Simulation summary

1. H_i defect in amorphous In-Ge oxide, cation ratio In:Ge = 5:1, EF − E_CBM = 0, Δμ = 0 with respect to ½H₂: HSE06 (relaxed in HSE06) (remark: a learned potential made the glass; not checked against measurements) standard deviation among samples of the formation energy at the energetically most favorable site, charge +1 0.26 eV, standard deviation of the per-sample minimum formation energy over sites for q = -1 (non-hydride configurations excluded at q = -1) 0.18 eV
2. H_i defect in amorphous In-Sn oxide, cation ratio In:Sn = 5:1, EF − E_CBM = 0, Δμ = 0 with respect to ½H₂: HISS (remark: a learned potential made the glass; not checked against measurements) standard deviation among samples of the formation energy at the energetically most favorable site, charge +1 0.07 eV, standard deviation of the per-sample minimum formation energy over sites for q = -1 (non-hydride configurations excluded at q = -1) 0.30 eV